When FeTe4 [Cmcm] is calculated with r2SCAN+rVV10, the largest atomic moment is 2.56 μB, the magnetisation is 0.21 T, the size of the spin polarisation at Fermi level is 16 % and the lead of parallel spins over the best other order is 6 meV per magnetic atom.
We ran DFT (r2SCAN) on Fe2Mg8O11 [P-1] and found that its largest atomic moment is 3.89 μB, its magnetisation is 0.00 T and its lead of parallel spins over the best other order is -2 meV per magnetic atom.
When CCo3Cr3 [Fd-3m] is calculated with DFT (r2SCAN) (remark: the magnetic order is undecided), the largest atomic moment is 2.14 μB, the magnetisation is 0.74 T, the size of the spin polarisation at Fermi level is 41 % and the lead of parallel spins over the best other order is -47.9 meV per magnetic atom.
When CuO3Tm [Pnma] is calculated with r2SCAN+U (remark: 4f moments left out), the largest atomic moment is 0.86 μB and the magnetisation is 0.00 T.